VW2GeSi5 (Fmm2), (100) surface plane, 4.5 Å thick; r²SCAN; surface formation energy 2.1 J m⁻²